First-principles data

* Sn₂Ge₃Se₅ [Immm], -1.5% (001) biaxial strain: PET-MAD-S 1.6 (machine-learned potential) average volume per atom 24.0 A^3/atom
* LuAsO₄ [P2₁/c]: PBEsol calculated min. direct gap 2.287 eV
* BaTiRuO6 [P-31m], at 3 GPa: r²SCAN dilatation ΔV/V -4.400 %
* C₄N₅S₃ [P-1], +2% strain along [010], no Poisson relaxation: HSE06+D3(BJ) calculated band gap 0.00 eV
* Zr₃Ta₅N₆ [C2/m], at the lattice parameters of Ta₅Nb₃N₆: r²SCAN calculated band gap 0.00 eV
* Ta₆FeBi₂ [P-62m]: PBEsol (remark: without LO-TO splitting) maximum zone-center phonon frequency (no LO-TO splitting) 245 1/cm
* C₂N₂S₃ [Pnma], at the lattice parameters of C₂N₂Se₃: HSE06+D3(BJ) calculated band gap 3.87 eV
* Ru₃Rh₂Co₇ [P3m1]: BEEF-vdW (remark: doubtful: it includes the strain energy of another functional's geometry) E_form 0.10 eV per atom
* cinnabar-type HgSe: PET-MAD-S 1.6+D3(BJ) (machine-learned potential) lowest Γ-point phonon frequency excluding acoustic modes (imaginary reported as negative) 32.36 1/cm
* GaAl4P2As3 [I-4m2]: MACE-MPA-0 (machine-learned potential) arithmetic mean of the Voigt and Reuss shear moduli 38.24 GPa, isotropic Young's modulus in the Voigt–Reuss–Hill (VRH) scheme 99.89 GPa, elastic stiffness c11 145.8 GPa, elastic stiffness c12 43.67 GPa, elastic stiffness c13 70.16 GPa, elastic stiffness c33 113.2 GPa
* beta-W, -0.5% [110] uniaxial strain: MS1 (remark: doubtful) mean density of states in a window of roughly ±0.2 eV centred on E_F 0.342 states/eV per atom
* PbHgSe₂ [R-3m]: PBEsol calculated band gap 0.00 eV
* Zr₂N₂Te [Immm]: HSE06 (remark: doubtful: it includes the strain energy of another functional's geometry) E_form -1.59 eV per atom
* SrSbS4 [P-1]: PBEsol average electron effective mass 0.46 m_0
* BaAgCuBi2 [P4/nmm]: AM05 average volume per atom 26.4 A^3/atom
* MnPd₂Ni₆ [C2/m]: r²SCAN mean density of states in a window of roughly ±0.2 eV centred on E_F 0.880 states/eV per atom, spin polarization near the Fermi level -70.00 %, highest spin magnetic moment among all atomic sites 3.742 μ_B